Calculated properties

formula, case, theory, remark, Bader charge of the reacting Si atom at the transition state [e], Bader charge of the reacting F atom at the transition state [e]
SiO2(101) surface in the α-cristobalite phase with a silanol number of 4.9 OH/nm² (single silanols), "etch step (*O)3SiF + HF(g) + H2O(g) → (*O)2SiF2 + *OH + H2O(g) (HF breaking the Si-O back bond, with H2O as the proton's relay; biaxially strained by +2%), A_cell = 1.70 nm²", r2SCAN+rVV10, charges from the smooth valence density, 3.28, -0.84